LDA (VWN) gives SnPtS₄ [No. 12] a hole mass (harmonic mean over directions) of 0.506 m_e.

r2SCAN+D3(BJ)-ATM predicts that a neutral missing In atom in CuPt-ordered In₀.₅Ga₀.₅As [No. 160] (28-atom host supercell, chemical potentials taken from the elemental phases) has a formation energy of 3.45 eV.

PBE+D3 predicts that Sn substituting for In in InAlS3 [P63/mmc] (25% Sn) (remark: doubtful) has a computed widest gap near the Fermi level of 0.596 eV and a computed gap between filled and empty levels of 0.000 eV.

PBEsol gives a nanosheet of SnPb₃S₂Se₂ (remark: doubtful) an ionization potential of 4.27 eV.

PBEsol+D3 gives the (110) surface of CuInTe2 [I-42d] (8.9 Å film) a surface energy of 0.57 J/m².

As measured, Mo (bcc, Im-3m) has a mean surface energy of 2.2 J/m². r2SCAN predicts that the body-centered cubic Mo(110) surface (11.1 Å thick layer) has a surface energy of 3.02 J/m².

r2SCAN predicts that a neutral missing Na atom (site 7 of 7) in Na₇Al₃O₈ [No. 2] (36-atom host supercell) has a mean outward shift of the defect site's first shell of neighbours of 0.185 Å and a largest shift of a host atom of 0.278 Å.

revPBE gives the MoIr(10-10) surface [No. 166] (4.7 Å thick layer) a work function of 4.27 eV.

PBEsol predicts that ordered Cd₂Sn₀.₅Si₀.₅O₄ [No. 10] has a mean electron effective mass of 0.16 electron masses.

PBE gives a K dopant on a Cs site in CsOs₂O₆ [No. 141] (sublattice concentration 1/4) a lattice constant a of 7.248 Å, a lattice constant c of 10.27 Å, a mean distance from the doped site to its 6 nearest neighbours of 3.140 Å and a change in volume per atom of -0.676 %.

PBE gives the TiSnO₄(010) surface [No. 65] (10.1 Å thick layer) an electron affinity of 5.63 eV.

PW91 gives SnSiO4 [Cmmm] a computed smallest direct gap of 2.018 eV.

PW91 gives a Cs dopant on a Ba site in BaScGeH [No. 187] (sublattice concentration 1/8) (remark: doubtful: it includes the strain energy of another functional's geometry) a substitution energy of 1.85 eV.

vdW-DF-cx predicts that the TiIrO₄(100) surface [No. 65] (9.6 Å thick layer) has a density of states within about 0.2 eV of the Fermi level of 0.604 states/eV per atom.

revPBE predicts that BaSr₂Hg₃ [No. 164] has a density of states within about 0.4 eV of the Fermi level of 0.626 states/eV per atom, a Drude plasma energy (mean over directions) of 4.323 eV, a Drude plasma energy (in the basal plane) of 4.287 eV, a Drude plasma energy (along c) of 4.394 eV, a resistivity times mean free path, ρλ (mean over directions) of 17.68 10⁻¹⁶ Ω m² and a resistivity times mean free path, ρλ (in the basal plane) of 17.95 10⁻¹⁶ Ω m².

MACE-MPA-0 (machine-learned potential) predicts that Ca₂SrPBi [No. 123] has a volume of 32.3 Å³ per atom.